DFT results

According to r2SCAN, MoSi2-type Al2Fe in #139 has a volume of 13 Å³/atom.

According to r2SCAN, Lu8Y7TiO32 in #1 has a volume of 12 Å³/atom.

At the r2SCAN level, Tl4Au3K in #123 shows a volume of 28 Å³/atom.

According to PBEsol, ZrB in R-3m has a volume of 14 Å³/atom.

At the HSE06 level, AlSiCN in P3m1 shows a volume of 11 Å³/atom.

According to vdW-DF-cx, 1T-tantalum carbosulfide has a volume of 16 Å³/atom.

According to HSE06, Ni2LiO4 in #74 has a volume of 9 Å³/atom.

At the r²SCAN+rVV10 level, Tl2Hg6Te in #15 shows a volume of 28 Å³/atom.